Computed values

crystal; case; functional; remark; result
oxidation of the silicon model compound SiH(SiH3)(OH)–H at the Si–H bond with AcOOH in water; 3 further explicit waters, etchant at 1 mol/L, multistep oxidation; LC-ωPBE-D3(BJ)/SMD//B3LYP-D4; "this method missed its lab check; the change with temperature is unreliable"; log10 of the per-bond transition state theory rate in s⁻¹ at 80 °C in 1 M etchant -5.5
a 6-atom Au cluster on monolayer 1T-PtSe2; unreacted with the surface; rev-vdW-DF2; "the same calculation in r2SCAN+rVV10 missed its lab check; the flat form isn't level"; ΔE(upright or heaped − flat-lying) 0.03 eV
diamond (carbon); Mg_C-S_C, in its lowest form at each charge; HSE06; the spin is unsure; "thermodynamic transition level ε(+2/+1) relative to the valence band maximum at a hydrostatic volumetric strain of -1.5% 0.200 eV; thermodynamic transition level ε(+2/+1) relative to the valence band maximum at a hydrostatic volumetric strain of +1.5% 0.310 eV; E_v-referenced +2/+1 charge-state transition energy at -2% biaxial strain in the (001) plane, most favourable orientation 0.019 eV; E_v-referenced +2/+1 charge-state transition energy at +2% biaxial strain in the (001) plane, most favourable orientation 0.135 eV; (+2/+1) charge transition level above the VBM at -1% strain under uniaxial stress along [110], most favorable defect orientation 0.130 eV; (+2/+1) charge transition level above the VBM at +1% strain under uniaxial stress along [110], most favorable defect orientation 0.182 eV"
a-Ga-Zn-O (cation ratio Ga:Zn = 2:1); "O atom (bonded to 2 Ga and 1 Zn; 3.44 Å from the defect) at interstitial H (charge -1; as H on metal; nearest metals Ga at 1.6 Å, Zn at 1.9 Å, Ga at 3.0 Å, Ga at 3.3 Å and Ga at 3.6 Å)"; r²SCAN; "not checked against measurements; a learned potential made the glass; usually not the lowest form at this charge; includes a lasting rearrangement of the glass; without the cell's charged background, about 0.2 eV higher per unit of positive charge; with the core hole its sign may differ"; "O 1s binding energy shift without final-state effects, relative to the O average in the defect-free film 0.25 eV; initial-state oxygen 1s core-electron binding energy minus that of the same atom without the defect 0.18 eV"
adsorbate-free Ni (111) facet; "C atom (in C2H5Zn; bonded to 3 H and C) of the adsorbed product of the step ZnEt2 → ZnEt* + Et*, coverage 1.20 per nm²"; PBEsol ΔSCF on r2SCAN+rVV10 geometries; "its lab check passed, but had no case like this; the product may have lower forms; the hole is probably overscreened in this small cell; a charge-transfer final state, so the main line may lie higher"; C 1s BE (vs. E_F, one-point calibration to experiment) 284.18 eV
reaction Ni(iPr-amd)2(g) + 5/2 [AlH(CH3)2]2(g) → NiAl3(s) + 2 Al(iPr-amd)(CH3)2(g) + CH3(g) + 5 CH4(g); iPr-amd: N,N'-diisopropylacetamidinate; ωB97M-V with measured sublimation enthalpies and rev-vdW-DF2's formation energy of the solid; this method missed its lab check; ΔH_r at 298 K -5.64 eV
gas-phase dissociative electron attachment e⁻ + PdCp(allyl) → PdCp + allyl⁻; -; CCSD(T)//ωB97X-D3(BJ); "not checked against measurements; a structure keeps a stray imaginary mode"; thermochemical threshold at 0 K 2.83 eV
baddeleyite (zirconium(IV) oxide); Ag_Zr, charge +2, spin 1/2, about C1 symmetry, nucleus: Zr with 7 O at 2.03 to 2.28 Å, 2.17 Å from the atom with the most spin; r2SCAN on HSE06 geometries; "a lower, rearranged state exists; the isotropic part is numerically unsure by about 3 MHz; the isotropic part lacks core polarization; in a test radical the isotropic part was over 25% off the all-electron value"; isotropic component of the ⁹¹Zr hyperfine tensor 10.8 MHz
TiN(111):O (full layer at next-N sites) with H on 1 in 3 O; "band of the antisymmetric Si-C stretch of CH3 bonded to Si (mixed with the rock of CH3 bonded to Si; 2 modes per cell) at the reacting site after the step O-H* + SiMe3(NMe2) → O-SiMe3* + HNMe2, 0.9 nm² cell"; rev-vdW-DF2; "an idealized termination; the product may have lower forms"; average bond length for the stretching mode 1.873 angstrom
amorphous 2:1:2 indium-gallium-zinc oxide; "O atom (bonded to 2 In and 1 Zn; 3.57 Å from the defect) at interstitial H (charge -1; as a hydroxyl; nearest metals Zn at 2.6 Å, In at 2.6 Å, In at 2.9 Å, In at 2.9 Å and In at 3.0 Å)"; r²SCAN; "not checked against measurements; a learned potential made the glass; it may ionize in a larger cell; metals trap two of the electrons, and in HSE06 such forms are almost never as stable as charge +1; without the cell's charged background, about 0.2 eV higher per unit of positive charge; with the core hole its sign may differ"; "O 1s binding energy shift without final-state effects, relative to the O average in the defect-free film -0.48 eV; initial-state oxygen 1s core-electron binding energy minus that of the same atom without the defect -0.10 eV"
Cl-terminated Si0.5Ge0.5(100)-(2×1) with one Cl per dimer atom; "etch step (*Si)2SiCl2 → the surface without it + SiCl2(g) (SiCl2 leaving; once the site has reacted with 1 HCl), at the Si that starts bonded to Cl at 2.06, Cl at 2.07, Si at 2.36 and Si at 2.38 Å, whose 2.36 Å bond breaks, whose 2.38 Å bond breaks, 1.22 nm² cell"; HSE06-D3(BJ)//r2SCAN+rVV10; "not checked against measurements; includes the strain of a crowded layer; one random arrangement of the alloy; other bonds change too"; ΔE_rxn to the adsorbed (pre-desorption) products 2.31 eV
N2 adsorbed on the Ru(0001) surface precovered with 9.8 × 10^14 O atoms/cm²; 1.02 nm² cell; rev-vdW-DF2; -; "q_Bader(ads) -0.11 e; adsorption-induced work function change -0.10 eV; highest harmonic vibrational frequency of the adsorbate 2196 cm^-1"